Crystal  Symmetry  Theory  Remark  r2SCAN H2S(g) dissociative chemisorption barrier [eV]
(111)-oriented PrNiB4 surface  I4/mmm  r2SCAN  on (111), with the saddle 0.58 eV below the gas  0.00
(110)-oriented Th3Ni3Sn4 surface  I-43d  r2SCAN  on (110), with the saddle 0.58 eV below the gas  0.00